Simulation summary

Formula & Symmetry & System & Theory & Remark & Result \\
\hline
Ca2AuAg & P4/mmm, tetragonal & - & DFT-PBEsol & without LO-TO splitting & maximum zone-center phonon frequency (no LO-TO splitting) 200 cm⁻¹ \\
Ga5PAsSb3 & R3m, rhombohedral & - & DFT-r2SCAN & - & unit-cell edge length a 4.184 Å; length of lattice vector c 51.20 Å; crystallographic density D_x 5.262 g/cm^3; mean NN distance 2.505 Å; shortest P–neighbor distance in the first coordination shell 2.360 Å; longest center-to-vertex distance in the P coordination polyhedron 2.508 Å \\
RbAg3Te2 & P-3m1 & - & DFT-r2SCAN & - & unit-cell edge length a 5.915 Å; length of lattice vector c 7.244 Å; crystallographic density D_x 5.025 g/cm^3; mean NN distance 2.859 Å; shortest Rb–neighbor distance in the first coordination shell 3.753 Å; longest center-to-vertex distance in the Rb coordination polyhedron 3.753 Å \\
NbW3 & Pm-3n, cubic & - & MACE-MPA-0 (machine-learned potential) & - & formation energy from the elements 0.20 eV atom⁻¹ \\
Cs2LiInI4 & P2/m, monoclinic & - & DFT-r2SCAN & - & lowest zone-centre optic mode frequency (negative when imaginary) -112.6 cm⁻¹; ⟨ε_∞⟩ 3.525; static refractive index n(0) averaged over directions 1.878 \\
Al4PAs2Sb & I-42m, tetragonal & +2% [100] uniaxial strain & PET-OMat-S (machine-learned potential) & - & lowest zone-centre optic mode frequency (negative when imaginary) 87.16 cm⁻¹; isotropic average of the lattice thermal conductivity tensor at 300 K 30.38 W/(m·K); lattice thermal conductivity perpendicular to the c axis at 300 K 31.59 W/(m·K); lattice thermal conductivity parallel to c (300 K) 27.96 W/(m·K); orientation-averaged phonon thermal conductivity at 300 K for isotopically pure material 30.75 W/(m·K) \\
GeSn2Te2Se & C2 & - & r2SCAN+SOC & doubtful: it includes the strain energy of another functional's geometry & formation energy from the elements -0.20 eV atom⁻¹ \\
Ru2Ni & P-3m1, trigonal & +2.4% biaxial strain parallel to (0001) & MS2 & - & theoretical bandgap energy 0.00 eV \\
CdN6 & C2, monoclinic & +1.2% [100] uniaxial strain & DFT (LDA) & - & atomic volume 12.7 Å^3/atom \\
Ga2Al4N3As3 & Pmm2, orthorhombic & - & DFT-PBEsol & - & atomic volume 15.6 Å^3/atom \\
Hg5S2Se2Te & R3m, rhombohedral & - & PET-OMat-S+D3(BJ) (machine-learned potential) & - & atomic volume 29.1 Å^3/atom \\
Cs3RbNi2O4 & Amm2, orthorhombic & - & DFT-r2SCAN & - & net spin moment 0.40 Bohr magnetons per atom \\
WAg5 & R32, rhombohedral & - & DFT-HSE06 & - & atomic volume 17.0 Å^3/atom \\
SrNiAuAg & R3m, rhombohedral & - & DFT-r2SCAN & - & electronic density of states near the Fermi level (within about 0.2 eV) 0.501 states/eV per atom; mean magnitude of the group velocity on the Fermi surface 5.472 10⁵ m/s \\
Ni2TaAl3 & Cmmm, orthorhombic & - & WC & - & electronic density of states near the Fermi level (within about 0.2 eV) 0.542 states/eV per atom \\
InGaAsP & I212121, orthorhombic & - & DFT-r2SCAN & - & crystallographic density D_x 5.003 g/cm^3; mean NN distance 2.447 Å; unit-cell edge length a 5.790 Å; lattice constant b 5.794 Å; length of lattice vector c 11.49 Å; ⟨d⟩ from the P site to its 4 NNs 2.477 Å \\
HgCd3Se2Te2 & Cmm2 & - & DFT-r2SCAN & - & B_0 45 GPa \\
Ta2VN3 & P-62c & - & PBEsol+DMFT & - & maximum PM-phase persistent d-shell moment 0.139 μB; maximum equal-time d-shell moment 1.689 μB; quasi-particle mass in units of the bare band mass 1.200 \\
Ag2InGaO4 & P-3m1, trigonal & - & DFT-PBEsol & - & theoretical smallest direct gap 1.225 eV \\
In3Ga3P4Sb2 & P3m1 & - & PET-OMat-S (machine-learned potential) & without LO-TO splitting & maximum zone-center phonon frequency (no LO-TO splitting) 337 cm⁻¹ \\
Ta2W2MoN5 & P3m1 & - & DFT (LDA) & - & atomic volume 10.1 Å^3/atom \\
LaAlSeS & Pm, monoclinic & +1.6% biaxial strain parallel to (001) & DFT (LDA) & - & ΔE vs. the undeformed cell 4.256 meV per atom; mean in-plane stress σ_∥ (positive = tensile) 2.063 GPa \\
CaAs2 & P21/m, monoclinic & - & DFT-r2SCAN & - & formation energy from the elements -0.87 eV atom⁻¹ \\
HfNi2P2 & P-3m1, trigonal & - & DFT-r2SCAN & without LO-TO splitting & maximum zone-center phonon frequency (no LO-TO splitting) 383 cm⁻¹ \\